Calculated properties

When C at the coincidence interface of Ru(0001) with O-terminated α-quartz SiO2(0001) (substituting for Ru 1.5 Å from the interface plane, one solute atom per 0.82 nm², matched at 13:4 surface cells, rotated by 13.9°, SiO2 strained by -0.9% and -0.9%) is calculated with r²SCAN (remark: not checked against measurements; an idealized interface, with no sites tried inside the SiO2; the solute relaxes over 1 Å off that site), the solute segregation energy, referenced to an interstitial site in bulk Ru (negative values favour segregation) is -0.89 eV.

When tetragonal (P42/nmc) ZrO2 with Ga on 12.5% of the cation sites and compensating vacancies on 3.12% of the O sites (clamped to the polar phase's (111) plane at -2% biaxial strain, in its own lowest orientation, one quasi-random Zr28Ga4O62 cell) is calculated with r²SCAN+rVV10 (remark: the tetragonal cell is distorted, and is tetragonal only on average), the mass per unit volume is 6.001 g cm⁻³ and the ω_eff of the polar phonons is 285 cm-1.

When the 96 O atoms in amorphous InGaZnO4 of low density (4.75 g/cm³) (defect-free, quenched sample 5) is calculated with LAK on r²SCAN geometries (remark: such values missed their lab check; a learned potential made the glass), the mean absolute C_Q(¹⁷O) (all sites) is 3.67 MHz, the mean abs(C_Q) of ¹⁷O (66 sites, O–metal CN = 3) is 4.31 MHz and the mean abs(C_Q) of ¹⁷O (30 sites, O–metal CN = 4) is 2.27 MHz.

When gaseous Au(CO) (name: carbonylgold) is calculated with ωB97M-V//ωB97X-D3(BJ) (remark: not checked against measurements), the IE_v is 7.68 eV, the adiabatic ionisation energy is 7.33 eV, the vertical electron affinity is 1.15 eV and the adiabatic electron affinity (AEA) is 1.53 eV.

We ran rev-vdW-DF2 on an ordered monolayer of the amine C4H11N (R-NH2 → RNH2*, R = butyl) on bare Co(0001) (5.44 molecules per nm², 2 per cell) (remark: not checked against measurements) and found that its ΔE_rxn per molecule (vs uncoated surface + gas, negative if favourable) is -0.97 eV, its reaction energy per unit area relative to the uncoated surface and gas-phase molecules (negative = favorable) is -5.3 eV/nm² and its work function of the unfunctionalized surface is 5.23 eV.

When the dissociation of V(NH2)4⁺ into V(NH2)3⁺ and NH2 in the gas phase is calculated with ωB97M-V//ωB97X-D3(BJ) (remark: not checked against measurements; unsure, as CCSD(T) disagrees), the ΔE of dissociation at 0 K is 3.15 eV.

When the reaction MoCl5 → MoCl4* + Cl* at a full inhibitor layer of trichloro(propyl)silane (bound by Si(nPr)Cl3 → SiC3H7* + 3 Cl*; 1.3 per nm²) on bare W(110) (1.48 nm² cell, gas at 10 Pa) is calculated with transition-state theory on rev-vdW-DF2//r²SCAN+rVV10 (remark: not checked against measurements; from a constrained structure, not a true saddle; its electronic state is in doubt; other bonds change too; the inhibitors move aside, over an unknown barrier; with estimated vibrations), the log10 of the net turnover frequency in s⁻¹ at 250 °C, neglecting competing reactions is 4.1, the log10 of the net turnover frequency in s⁻¹ at 400 °C, neglecting competing reactions is 4.1 and the log10 of the net turnover frequency in s⁻¹ at 550 °C, neglecting competing reactions is 4.0.

We ran r²SCAN on Cl interstitial in amorphous In-Ga-O (In:Ga = 1:1) (charge -1, as a chloride ion, with Cl bonded to Ga at 2.51 Å, In at 2.74 Å, In at 2.79 Å) (remark: a learned potential made the glass) and found that its highest defect-mode frequency in the harmonic, fixed-host approximation is 258 cm-1 and its net Bader charge of that chlorine atom is -0.70 e.